First-principles data

Formula; Space group; System; Method; Result
ZrTi2GeO8; Cmm2; -; HSE06 hybrid DFT; calculated smallest direct gap 3.318 eV
Sn; P63/mmc; (0001) surface, 7.6 Å film, hydrogen-capped; WC; ionization energy 4.6 eV
LuRhSn; P31m, trigonal; -; optB88-vdW; density of states within about 0.4 eV of the Fermi level 0.552 states/eV per atom
CrIr₂Pd; R3̄m, rhombohedral; (112̄0) face, 4.0 Å film; GGA-PBEsol; work function 4.7 eV
TaMoN; R3m, rhombohedral; (112̄0) face, 4.4 Å film; BEEF-vdW; density of states within about 0.2 eV of the Fermi level 0.558 states/eV per atom
MnTe₂; Cmcm, orthorhombic; neutral Te monovacancy (VTe), 24-atom cell; rVV10; "density of states within about 0.4 eV of the Fermi level 0.367 states/eV per atom; spin polarisation near the Fermi level 8.39 %; net spin moment of the cell 0.264 μB; largest spin moment on one atom 3.247 μB"
Pb2Sb2O4ICl; Amm2; -; GGA-PBEsol; "longitudinal speed of sound in a polycrystal 3.219 km/s; transverse speed of sound in a polycrystal 1.767 km/s; elastic Debye temperature 215.7 K"
UHg₂; P6/mmm, hexagonal; -; HSEsol; "density of states within about 0.2 eV of the Fermi level 0.333 states/eV per atom; spin polarisation near the Fermi level 2.28 %; largest spin moment on one atom 2.708 μB"